{"compound": "TiTaNbC3", "space_group": "P3m1, trigonal", "method": "DFT-LDA", "E_form [eV/atom]": -0.78}